Calculated properties

Crystal & Symmetry & Case & Functional & Remark & Result \\
\hline
zinc-blende GaAs & F$\bar{4}$3m & N$_{As}$–Si$_{As}$, charge -1, atom: N with 4 Ga at 2.05 to 2.10 Å, part of the defect & PBEsol ΔSCF on r2SCAN geometries & such values missed their lab check; one k-point can split like atoms by about 0.3 eV; less sure, as charge may have moved towards the hole & N 1s BE shift referenced to the nitrogen-on-arsenic defect with charge 0 -0.26 eV \\
α-cristobalite SiO$_{2}$(101) with 4.9 single silanols per nm², in which 2.5 OH per nm² have been replaced by F & - & surface unit cell of 1.63 nm² & r2SCAN+rVV10 & - & number of cleaved back bonds in the supercell 0.0 \\
Si(CH3)3(N(C(CH3)(NCH(CH3)2))(CH(CH3)2)) adsorbed on Cu(111) & - & - & rev-vdW-DF2 & this method missed its lab check & binding energy to the surface (negative if bound) -0.84 eV; ΔE$_{form}$ (ref. CH$_{4}$(g), NH$_{3}$(g), SiH$_{4}$(g), H$_{2}$(g)) 6.41 eV \\
one Al atom adsorbed on bare β-Mo$_{2}$N-type tetragonal W$_{2}$N(001) & - & - & r2SCAN+rVV10 & this method missed its lab check on barriers; the slab's magnetism may be an artefact; the surface is metastable, as it has a lower form & surface migration energy by the hopping mechanism, easiest direction 1.094 eV \\
the second transition state in the aqueous cleavage of the Si-N bond of Si(NH2)2-NH in the ring Si(NH2)2NH(SiH2NH) (a cluster model of silicon nitride) by water (helped by H3PO4) & - & 3 further explicit waters, etchant at 1 mol/L, associative path; at this point: 2 H transfers & B3LYP-D4/C-PCM & - & Si–N_LG distance (LG: leaving group) 1.900 angstrom; imaginary frequency (absolute value) 897 1/cm \\
[Ru(NH$_{2}$OH)(H$_{2}$O)$_{5}$]²⁺ + NH$_{2}$OH ⇌ [Ru(NH$_{2}$OH)$_{2}$(H$_{2}$O)$_{4}$]²⁺ + H$_{2}$O in water & - & ligand, in any protonation state: hydroxylamine & r2SCAN-D4/SMD//B3LYP-D4 with 12 explicit outer waters & the same calculation in ωB97M-V/SMD missed its lab check; the method's mean absolute error on like measurements is 1.9 log units & log K for binding at 25 °C 9.0 \\
bare rutile TiO2(110) & - & C atom (in C3H9Si; bonded to 3 H and Si; C-Si 1.86 Å; one of 2 alike) of the adsorbed product of the step SiMe3(NMe2) → SiMe3* + NMe2*, coverage 0.87 per nm² & r2SCAN ΔSCF on r2SCAN+rVV10 geometries & not checked against measurements; the product may have lower forms & C 1s core-electron binding energy (CEBE) relative to that of C with 3 H and one Si as bonded neighbours in the free Me3SiNMe2 molecule -0.19 eV; C 1s core-level shift in the initial-state approximation, referenced to C bonded to 3 H and Si in gaseous Me3SiNMe2 0.95 eV; final-state (relaxation) part of the C 1s binding-energy shift vs C bound to 3 H and one Si in gaseous (dimethylamino)trimethylsilane -1.14 eV \\
bare Mo(110) surface & - & C atom (in CH3; bonded to 3 H, and to 3 Mo of the surface) of the adsorbed product of the step Pt(MeCp)Me3 → Pt(MeCp)Me2* + Me*, θ = 0.89 nm⁻² & PBEsol ΔSCF on r2SCAN+rVV10 geometries & its lab check passed, but had no case like this; the product may have lower forms & C 1s core-electron binding energy (CEBE) from E$_{F}$ on a scale anchored to one measured line 284.22 eV \\
reaction Ir(MeCp)(chd)* + O* → Ir(MeCp)* + cyclo[CH(O)CHCH2CH2CHCH]* on Ir(111) precovered with 7.4 O per nm² & - & 1.61 nm² cell, chd: 1,3-cyclohexadiene & RPBE//rev-vdW-DF2 & an adsorbed state may be short-lived; the path may rise further; only an estimate, as no saddle converged & activation energy relative to the separately adsorbed reactants 1.72 eV \\
gas-phase dissociative electron attachment e⁻ + NMe2Pr → (CH3)2NCH2CH2⁻ + CH3 & - & parent molecule: N,N-dimethylpropylamine & ωB97M-V//ωB97X-D3(BJ) & not checked against measurements & thermochemical reaction threshold ΔE(0 K) 3.57 eV \\
m-HfO$_{2}$ & - & C$_{i}$ defect, charge -1, spin 1/2, about C1 symmetry, nucleus: O with 4 Hf at 2.15 to 2.27 Å, 2.68 Å from the atom with the most spin & r2SCAN on HSE06 geometries & this charge is never the stable one & ¹⁷O quadrupolar coupling constant C$_{Q}$ 0.84 MHz; atomic spin population (Voronoi partitioning) 0.050 electrons \\
gas-phase dissociative electron attachment e⁻ + SiCpH2 → SiCpH + H⁻ & - & - & PBE0-D3(BJ)//ωB97X-D3(BJ) & not checked against measurements & thermochemical reaction threshold ΔE(0 K) 1.59 eV \\
fluorinated wurtzite ZnO(10-10), with 11.9 F per nm² & - & reaction Zn(NMe2)* + F* + HNMe2(g) → Zn(NMe2)2* + HF(g) at a top Zn atom (originally bonded to 4 F and 1 O), 1.34 nm² cell & r2SCAN+rVV10 & not checked against measurements; the last uptake includes an O atom's return to its site; the surface is metastable, as it has a lower form & energy of reaction for ligand uptake 0.47 eV \\
Ti(OiPr)4 adsorbed on β-Si3N4(0001) with 6.0 NH2 and 6.0 NH per nm² & - & coverage 0.67 per nm², intact & r2SCAN+rVV10 & - & Q$_{Bader}$(adsorbate), net -0.08 e; adsorption-induced change in vacuum level, ΔE$_{vac}$ 0.29 eV \\
tetragonal (P42/nmc) HfO2 with Y on 6.25% of the cation sites, Ti on 3.12% of the cation sites and compensating vacancies on 1.56% of the O sites & - & stress-free, one quasi-random Hf29Y2TiO63 cell & HSE06 on r2SCAN+rVV10 geometries & not checked against measurements & theoretical bandgap (counting any defect levels) 5.37 eV \\
reaction Ru(cyclo[CCHCHCHCHCH])(chd)* → Ru(chd)* + cyclo[CCHCHCHCHCH]* on Ru(0001) precovered with 7.5 CO per nm² & - & 1.59 nm² cell, chd: 1,3-cyclohexadiene & RPBE//rev-vdW-DF2 & this method puts whole depositions too far uphill & energy of reaction with all species adsorbed separately 0.28 eV \\
Si(100)-(2×1):H with one H per dimer atom & - & etch step (*Si)2(*SiH)Si(CH3) + HF(g) → (*Si)2SiF(CH3) + *SiH2 (HF breaking the Si-Si dimer bond), 1.18 nm² supercell & r2SCAN+rVV10 & - & outward dipole moment of the cell at the TS relative to the unreacted surface -0.13 e Å; partial atomic charge (Hirshfeld) of the reacting F in the transition structure -0.14 e; partial atomic charge (Hirshfeld) of the reacting H in the transition structure 0.04 e; change in outward dipole moment per cell from the initial surface to the adsorbed products -0.06 e Å \\
LiMg2Tl & Fm-3m & r2SCAN structure & r2SCAN + SOC & the lattice has imaginary phonons at 295 K in one or more functionals & ρ₀λ figure of merit in the constant-mean-free-path approximation 26.4 ×10⁻¹⁶ Ω m² \\
clean Cu(111) vs. a-Si$_{3}$N$_{4}$, σ(NH$_{2}$) = 4.3 nm⁻², σ(NH) = 4.3 nm⁻² & - & initial uptake of tetrakis(tert-butoxo)hafnium after the inhibitor aniline (100 Pa; a full layer wherever it stays), gas-phase precursor at a pressure of 10 Pa & transition-state theory on rev-vdW-DF2//r2SCAN+rVV10 (no better than guessing on published processes) & this method missed its lab check on sticking probabilities; first steps on ideal surfaces, not a film's selectivity; one patch of a glass that a learned potential made; the limits are for a further step that takes 1 s or no time; the slab has a lower form; this approach missed its lab check on selectivity; uptake on Cu(111) is rough & minimum log10 ratio of the uptake rate on Cu(111) to that on Si$_{3}$N$_{4}$ at 250 °C -3.2; minimum log10 ratio of the uptake rate on Cu(111) to that on Si$_{3}$N$_{4}$ at 350 °C -4.1; upper limit of log10(R_Cu(111)/R_Si$_{3}$N$_{4}$) for uptake at 250 °C -0.3; upper limit of log10(R_Cu(111)/R_Si$_{3}$N$_{4}$) for uptake at 350 °C 0.2 \\
pair of neutral Ne and Hf atoms in vacuum & - & lowest electronic state found, relative to the separated-atom limit & scalar-relativistic PBE0 & not checked against measurements; lacks spin-orbit coupling, which matters here & interatomic potential at 2.4 Å 0.455 eV; interatomic potential at 2.6 Å 0.290 eV; interatomic potential at 2.8 Å 0.179 eV; interatomic potential at 3 Å 0.106 eV; interatomic potential at 3.25 Å 0.051 eV \\
product complex of the gas-phase reaction Al(CH3CH(CH3)O)(CH3)2 + SiCl(OSiH3)3 → Al(CH3)2Cl + Si(OSiH3)3(OCH(CH3)2) & - & singlet; second reactant: a molecular model of a chloride; surface modeled: silica & ωB97M-V//ωB97X-D3(BJ) & not checked against measurements & H(298 K) − ΣH(free reactants, 298 K) -152.7 kJ/mol \\
gaseous GeCl3(Me-amd)⁻ & - & doublet, anion of: trichloro(N,N'-dimethylacetamidinato)germane & ωB97X-D3(BJ) & - & zero-point energy E$_{ZP}$ 3.676 eV \\
4H-SiC & P63mc & O on C's site next to interstitial H, 4H polytype, charge 0, spin 1/2, on the quasi-cubic site of C, about C1 symmetry, nucleus: Si with 1 H at 1.74 Å and 3 C at 1.86 to 1.89 Å, with the most spin & DD-PBE0 on HSE06 geometries & this charge is never the stable one; the isotropic part lacks core polarization & ²⁹Si a$_{iso}$ -402 MHz; ²⁹Si dipolar hyperfine coupling T (A∥ = a$_{iso}$ + 2T) -45.9 MHz \\
Be-Ti co-doped wurtzite GaN with 16.7% Be and 16.7% Ti on the cation sites & - & fully relaxed, single Ga$_{32}$Be$_{8}$Ti$_{8}$N$_{48}$ SQS & r2SCAN+rVV10 & not checked against measurements & ε$_{11}$^S (static, ⊥ c) 11.46; static k value along c at fixed strain 13.84 \\
gas-phase reaction InBr3 + H2O → InBr2(OH) + HBr & - & - & ωB97M-V//PBE0-D3(BJ) & not checked against measurements & ΔrH(298 K) 97.9 kJ/mol; reaction free energy at 298 K and 1 bar 94 kJ/mol; reaction free energy at 500 K and 1 bar 90 kJ/mol; reaction free energy at 700 K and 1 bar 85 kJ/mol \\
Mg-Zr co-doped wurtzite AlN with 12.5% Mg and 12.5% Zr on the cation sites & - & unstressed, one Al$_{36}$Mg$_{6}$Zr$_{6}$N$_{48}$ SQS, uniform polarity inversion across the flat-layer hexagonal state & r²SCAN & the same calculation in r2SCAN+rVV10 missed its lab check; real films switch at far lower fields & theoretical intrinsic coercivity from the steepest slope of the polarization-reversal path, forward 18.2 MV/cm; ideal coercive field from the steepest point of the switching energy profile, backward 18.4 MV/cm \\
Zr$_{3}$Cu$_{4}$Si$_{6}$ & I4/mmm & DFT-r2SCAN optimised crystal structure & r2SCAN + Boltzmann transport with a constant mean free path & this method missed its lab check; so anisotropic that a polycrystal's value can lie far from the mean & normal Hall coefficient at 295 K (low field along a, negative for n-type conduction) 4.47 ×10⁻¹⁰ m³/C; ordinary Hall coefficient R$_{0}$ in the low-field limit (T = 295 K, H ∥ c, negative for electrons) 1.74 ×10⁻¹⁰ m³/C; ordinary Hall effect (OHE) coefficient averaged over orientations at 295 K (weak field, negative for electrons) 3.56 ×10⁻¹⁰ m³/C \\
amorphous InGaZnO4 of low density (5.53 g/cm³) & - & 12 O atoms (those within 4 Å of the defect) at an O vacancy holding one H (charge +1; as H on metal; the missing O was bonded to 3 In and 1 Ga; nearest metals Ga at 1.9 Å, In at 2.3 Å, In at 2.4 Å, In at 2.5 Å and In at 3.0 Å) & r²SCAN & not checked against measurements; a learned potential made the glass; without the cell's charged background, about 0.2 eV higher per unit of positive charge & site-averaged initial-state O 1s CLBE shift relative to the same sites without the defect 0.21 eV \\
clean Si$_{0.5}$Ge$_{0.5}$(100) p(2x2) slab with tilted dimers & - & recoil ejection of Si from the surface, kick 50° from the outward normal at a random open azimuth to the Si atom, which has 3 Si-Ge bonds to the surface and lies 0.88 Å below the highest atom, 1.22 nm² cell at 0 K, one trajectory after a recoil of 7.029 eV & r2SCAN molecular dynamics & - & mag. moment on the Si (atomic spheres, 115.31 fs) 0.55 μB; mag. moment on the Si (atomic spheres, 148.07 fs) 0.56 μB \\
gaseous BH2Br & - & name: bromoborane & binary-encounter-Bethe (BEB) theory on Hartree-Fock orbitals with an ωB97M-V threshold & not checked against measurements & electron-impact TICS at 12 eV 0.182 Å²; electron-impact TICS at 15 eV 1.05 Å²; electron-impact TICS at 20 eV 2.74 Å²; electron-impact TICS at 30 eV 4.91 Å²; electron-impact TICS at 50 eV 6.41 Å²; electron-impact TICS at 70 eV 6.56 Å² \\
amorphous mixed oxide of indium, gallium and zinc in the atomic proportions 1:1:2 & - & In atom (bonded to 5 O; 2.76 Å from the defect) at interstitial H (charge +1; as a hydroxyl; nearest metals Zn at 2.5 Å, Zn at 2.6 Å, In at 2.8 Å, Zn at 2.8 Å and Zn at 2.9 Å) & HSE06 on r2SCAN geometries & such values missed their lab check, which had only other elements; a learned potential made the glass & ¹¹⁵In quadrupole coupling C_Q (eQV_zz/h) -293 MHz \\
amorphous Al$_{2}$O$_{3}$ with 7.2 OH/nm² & - & reaction HfI4 → HfI3* + I*, A = 1.11 nm², P = 10 Pa & transition-state theory on HSE06-D3(BJ)//r2SCAN+rVV10 & r2SCAN+rVV10 missed its lab check on sticking probabilities; includes a surface proton's move; one patch of a glass that a learned potential made; other bonds change too; the slab has a lower form & decadic logarithm of the rate coefficient in s⁻¹ for reaction out of the adsorbed state at 250 °C 9.9 \\